formula, symmetry, case, theory, remark, result
As1 Mn2, P4/nmm, -, PBEsol, without LO-TO splitting, highest phonon wavenumber at q = 0 (without LO–TO splitting) 332 cm⁻¹
Al2 Na2 P2 S1, C2/m, -, PET-OMat-S (machine-learned potential), -, lowest zone-center optical phonon frequency (negative if imaginary) 60.36 cm⁻¹; mean phonon thermal conductivity κph at a temperature of 300 K 1.454 W/m·K; average lattice thermal conductivity of the isotopically pure crystal at room temperature 1.454 W/m·K
LiRbS, P42/mmc, -, PBEsol, -, formation energy from the elements -0.85 eV atom⁻¹
ZnPt2In, Pmm2, +0.5% biaxial strain in the (010) plane, PBEsol, -, lowest zone-center optical phonon frequency (negative if imaginary) 51.78 cm⁻¹
C1 Si1 V2, Pmn2_1, -, PBEsol, -, Debye temperature derived from elastic moduli 640.1 K
Hf2 Mo1 P5 Ta2, P-6m2, -, PBEsol, -, C33 385.3 GPa; C44 170.8 GPa; Voigt-Reuss-Hill Poisson ratio ν_VRH 0.257; aggregate compressional wave velocity VP 5.717 km/s; polycrystalline transverse sound velocity 3.267 km/s; Debye temperature derived from elastic moduli 428.8 K
Au1 C1 Fe1 Sc2, P4/mmm, under an applied pressure of 4 GPa, HSE06, -, lowest zone-center optical phonon frequency (negative if imaginary) 65.16 cm⁻¹
Al2 Hf2 Ni3 Pd1, P-4m2, -, HSE06, -, V/N 14.5 Å³ per atom